Computed values

HSEsol predicts that orthorhombic GdScO3 has a maximum site-projected spin moment of 6.857 Bohr magnetons.
r2SCAN gives Pt2Pd3Ge2Sn3 (No. 156) (at 6 GPa) an a-axis lattice constant of 4.023 Å, a c of 13.61 Å, a ρ of 10.54 g cm⁻³, an average nearest-neighbor distance of 2.581 Å, a shortest center-to-vertex distance in the Pd coordination polyhedron of 2.481 Å and a longest Pd bond length in the first coordination shell of 2.837 Å.
r2SCAN+D3(BJ) predicts that YSc2AlN4 (No. 139) has a lowest optical phonon frequency at Γ (imaginary shown as negative) of -246.4 cm-1.
LDA gives Na3OCl (No. 221) (-1% biaxial strain in the (001) plane) a ρ of 2.408 g cm⁻³, an average nearest-neighbor distance of 2.357 Å, a shortest center-to-vertex distance in the Cl coordination polyhedron of 3.071 Å, a longest Cl bond length in the first coordination shell of 3.092 Å and a lattice strain perpendicular to the (001) planes of 0.380 %.
PBEsol gives Hf3WO8 (No. 115) a formation energy of -3.08 eV per atom.
SevenNet-0+D3(BJ) (machine-learned potential) gives NaLiBi2O6 (No. 155) a mean atomic volume of 13.0 A^3/atom.
PET-OMat-S (machine-learned potential) gives CoBi2FeO6 (C2/m) (remark: without LO-TO splitting) a top zone-centre optical mode of 633 cm-1.
WC gives PbMgSeTe (No. 156) a mean atomic volume of 34.6 A^3/atom.
PBE gives a freestanding sheet of MnFeP2S6 an average nearest-neighbor distance of 2.145 Å, an out-of-plane distance between the outermost atoms of 3.038 Å, an a-axis lattice constant of 5.854 Å and an average distance from the S site to its 3 nearest neighbors of 2.323 Å.
EAM (force field) predicts that TaW6 (C2/m) (-2.4% biaxial strain in the (001) plane) has a mean atomic volume of 15.7 A^3/atom.
LDA gives Cs2Zn3ZrF12 (No. 166) (remark: doubtful) a hole effective mass (harmonic mean over directions) of 1.401 m_e.
GFN1-xTB (tight binding) predicts that CSi3 (Cmcm) has a mean atomic volume of 16.1 A^3/atom.